Simulation summary

* InAuTe₂ (P4̄m2): r2SCAN+rVV10 ΔE_f -0.24 eV per atom
* Al₃ScC₃ (P6₃/mmc): DD-RSH-CAM calculated VBM–CBM gap 0.76 eV
* Sc₁₆Zn₇SrO₃₂ (P4̄3m): r2SCANh calculated VBM–CBM gap 4.92 eV
* WLiP (P4/nmm): DFT (r2SCAN) atomic volume 15.9 Å³/atom
* Hf₅Sc₂RbN₈ (R3̄m): DFT (LDA) density ρ 10.20 g/cm3, energy above the lowest-energy combination of other phases 13 meV per atom, electronic DOS g(E_F) 0.19 per eV per atom
* TaCoCa₂O₆ (P2₁/c), neutral O-site vacancy (V_O): DFT (r2SCAN) net moment change per monovacancy (ΔM_vac) 2 Bohr magnetons
* CrMnN₂ (P4/mmm): DFT (r2SCAN) ΔE_f -0.72 eV per atom
* Al₂TeS₄ (I4/m): a fit to the RPA's screening (on r2SCAN's bands) range-separation parameter μ 1.20 Å⁻¹